DFT results

Ba1 O9 Sr2 Ti3 [P-3m1, No. 164], point defect Cl_O (site 2 of 2), on 1 of 18 sublattice sites; AM05 (remark: doubtful: it includes the strain energy of another functional's geometry); substitution energy: 3.2 eV
Ga3AlAs2P2 [P1], Cd substituting for Ga (site 3 of 3), 1 in 12; r2SCAN+rVV10 (remark: doubtful: it includes the strain energy of another functional's geometry); substitution energy: 1.6 eV